Simulation summary

At the GGA-PBEsol level, MgScPtCu [F$\bar{4}$3m] (remark: without LO-TO splitting) shows a highest-frequency Γ mode without LO–TO splitting of 286 cm⁻¹.
Experiment gives BaSnO3 (cubic perovskite, Pm-3m) a highest zone-centre phonon of 723 cm⁻¹ (single crystal, LO3 mode, flux-grown, far-IR spectroscopy). At the GGA-PBEsol level, barium metastannate [Cmcm] (remark: without LO-TO splitting) shows a highest-frequency Γ mode without LO–TO splitting of 626 cm⁻¹.